| crystal | case | theory | remark | result |
|---|---|---|---|---|
| bare W(110) | MoOCl4 adsorbed on a full inhibitor layer of bis(dimethylamino)dimethylsilane (bound by SiMe2(NMe2)2 → SiC4H12N* + C2H6N*; 1.3 per nm²), less one molecule per cell,, 1.48 nm² cell, gas at 10 Pa | transition-state theory on r2SCAN+rVV10 | not checked against measurements; with estimated vibrations | log10 of the equilibrium fractional coverage by the intact molecule, ignoring reactions (400 °C) 0.0 |
| amorphous Si3N4 film surface with NH2 and NH site densities of 4.3 and 4.3 nm⁻², respectively | (1-ethyl-1,4-cyclohexadiene)(ethylbenzene)ruthenium adsorbed on a full inhibitor layer of acetylacetone (enol) (bound by Hacac + NH2* → C5H7O2* + NH3; 3.4 per nm²), less one molecule per cell,, 1.16 nm² cell, gas at 10 Pa | transition-state theory on r2SCAN+rVV10 | not checked against measurements; one patch of a glass that a learned potential made; the slab has a lower form; with estimated vibrations | log10 of the equilibrium fractional coverage by the intact molecule, ignoring reactions (250 °C) -7.9 |
| amorphous Al2O3 with 7.2 OH per nm² | tricarbonyl(cycloheptatriene)molybdenum adsorbed on a full inhibitor layer of acetic acid (bound by AcOH + OH* → C2H3O2* + H2O; 5.4 per nm²), 1.11 nm² cell, gas at 10 Pa | transition-state theory on HSE06-D3(BJ)//r2SCAN+rVV10 | not checked against measurements; one patch of a glass that a learned potential made; the reference layer relaxed to a lower form; the slab has a lower form; with estimated vibrations | log10 of the equilibrium fractional coverage by the intact molecule, ignoring reactions (250 °C) -8.0 |
| clean amorphous HfO2 | MoO2Cl2 adsorbed on a full inhibitor layer of butanethiol (bound by BuSH → C4H9S* + H*; 0.8 per nm²), 1.19 nm² cell, gas at 10 Pa | transition-state theory on HSE06-D3(BJ)//r2SCAN+rVV10 | not checked against measurements; one patch of a glass that a learned potential made; with estimated vibrations | log10 of the equilibrium fractional coverage by the intact molecule, ignoring reactions (400 °C) 0.0 |
| clean TiN(100) | (2,4-dimethylpentadienyl)(ethylcyclopentadienyl)ruthenium adsorbed on a full inhibitor layer of ethanol (bound by EtOH → C2H5O* + ½ H2; 6.7 per nm²), 1.78 nm² cell, gas at 10 Pa | transition-state theory on optB88-vdW//r2SCAN+rVV10 | not checked against measurements; with estimated vibrations | log10 of the equilibrium fractional coverage by the intact molecule, ignoring reactions (250 °C) -8.8 |
| hydroxylated monoclinic ZrO2(-111) facet bearing 4.5 bridging OH groups per square nanometer | tricarbonyl(trimethylenemethane)ruthenium adsorbed on a full inhibitor layer of 3-hexyne (bound by hexyne + H* → C6H11*; 3.0 per nm²), 1.33 nm² cell, gas at 10 Pa | transition-state theory on r2SCAN+rVV10 | not checked against measurements; with estimated vibrations | log10 of the equilibrium fractional coverage by the intact molecule, ignoring reactions (250 °C) -10.0 |
| amorphous TiO2 with 4.1 OH per nm² | HfCl4 adsorbed on a full inhibitor layer of butanethiol (bound by BuSH + OH* → C4H9S* + H2O; 2.7 per nm²), less one molecule per cell,, 1.46 nm² cell, gas at 10 Pa | transition-state theory on ωB97M-V//r2SCAN+rVV10 | not checked against measurements; one patch of a glass that a learned potential made; with estimated vibrations | log10 of the equilibrium fractional coverage by the intact molecule, ignoring reactions (250 °C) 0.0 |
| Ru(0001) (clean surface) | Hf(NO3)4 adsorbed on a full inhibitor layer of aniline (bound by aniline → C6H6N* + ½ H2; 1.9 per nm²), 1.57 nm² cell, gas at 10 Pa | transition-state theory on r2SCAN+rVV10 | not checked against measurements; with estimated vibrations | log10 of the equilibrium fractional coverage by the intact molecule, ignoring reactions (250 °C) 0.0 |
| amorphous Ta2O5 with 4.7 OH per nm² | HfCl4 adsorbed on a full inhibitor layer of butylphosphonic acid (bound by BuPO3H2 + OH* → PC4H10O3* + H2O; 4.7 per nm²), less one molecule per cell,, 1.27 nm² cell, gas at 10 Pa | transition-state theory on ωB97M-V//r2SCAN+rVV10 | not checked against measurements; one patch of a glass that a learned potential made; the reference layer relaxed to a lower form; the slab has a lower form; with estimated vibrations | log10 of the equilibrium fractional coverage by the intact molecule, ignoring reactions (250 °C) 0.0 |
| Mo(110) (clean surface) | tetrakis(dimethylamido)hafnium adsorbed, 1.12 nm² cell, gas at 10 Pa | transition-state theory on optB88-vdW//r2SCAN+rVV10 | not checked against measurements | log10 of the equilibrium fractional coverage by the intact molecule, ignoring reactions (250 °C) 0.0 |
| Cu(111) (clean surface) | MoCl5 adsorbed on a full inhibitor layer of 3-hexyne (bound by hexyne → C6H9* + ½ H2; 2.7 per nm²), 1.48 nm² cell, gas at 10 Pa | transition-state theory on rev-vdW-DF2//r2SCAN+rVV10 | not checked against measurements; with estimated vibrations | log10 of the equilibrium fractional coverage by the intact molecule, ignoring reactions (400 °C) -2.9 |
| amorphous SiO2 film surface with an areal OH density of 4.1/nm² | (cyclopentadienyl)tris(dimethylamido)hafnium adsorbed on a full inhibitor layer of 1,3-dimethylimidazol-2-ylidene (bound by IMe + H* → C5H9N2*; 0.7 per nm²), 1.45 nm² cell, gas at 10 Pa | transition-state theory on HSE06-D3(BJ)//r2SCAN+rVV10 | not checked against measurements; one patch of a glass that a learned potential made; the slab has a lower form; with estimated vibrations | log10 of the equilibrium fractional coverage by the intact molecule, ignoring reactions (250 °C) -10.6 |
| amorphous InGaZnO4 film surface with an areal OH density of 6.9/nm² | HfCl4 adsorbed on a full inhibitor layer of (dimethylamino)trimethylsilane (bound by SiMe3(NMe2) + H* → SiC3H9* + C2H7N; 3.4 per nm²), 1.16 nm² cell, gas at 10 Pa | transition-state theory on optB88-vdW//r2SCAN+rVV10 | not checked against measurements; one patch of a glass that a learned potential made; the slab has a lower form; with estimated vibrations | log10 of the equilibrium fractional coverage by the intact molecule, ignoring reactions (250 °C) -8.7 |
| amorphous Si2N2O with 1.7 NH2, 3.4 OH and 3.4 NH per nm² | SiH4 adsorbed, 1.18 nm² cell, gas at 10 Pa | transition-state theory on optB88-vdW//r2SCAN+rVV10 | not checked against measurements; one patch of a glass that a learned potential made; the slab has a lower form | log10 of the equilibrium fractional coverage by the intact molecule, ignoring reactions (250 °C) -7.5 |
| (0001) surface of wurtzite CoO bearing 5.7 bridging OH groups per square nanometre, representing cobalt native oxide | MoOF4 adsorbed, 1.40 nm² cell, gas at 10 Pa | transition-state theory on optB88-vdW//r2SCAN+rVV10 | not checked against measurements; includes a rearrangement of the surface; this method nearly closes the oxide's gap | log10 of the equilibrium fractional coverage by the intact molecule, ignoring reactions (250 °C) 0.0 |
| Cl-passivated Si(100)-2×1 with each dimer atom bonded to one Cl | (tert-butyl)phosphine adsorbed, 1.18 nm² cell, gas at 10 Pa | transition-state theory on rev-vdW-DF2//r2SCAN+rVV10 | not checked against measurements | log10 of the equilibrium fractional coverage by the intact molecule, ignoring reactions (250 °C) -10.0 |